Calculated properties

## AgGaS2 (Pna21), (010) surface, 7.9 Å film
DFT (r2SCAN) results
ionization potential: 6.18 eV

## rhombohedral NiSi$_{2}$TiV$_{2}$ (11-20) surface (R-3m), film 7.4 angstroms in thickness
DFT (PBEsol) results
surface energy: 1.49 J/m²

## tetragonal Ga$_{12}$TiY$_{3}$ (P4/mmm), neutral interstitial nitrogen, 32 atoms per supercell, pure elements as reference
MS0 results
remark: doubtful: it includes the strain energy of another functional's geometry
formation energy: 0.73 eV

## orthorhombic ordered SrGa$_{1.5}$Al$_{2.5}$ (C222), substitutional nickel impurity at the aluminum site (site 2 of 4), on 1 of 15 sublattice sites
hybrid DFT (HSE06) results
substitution energy: -0.57 eV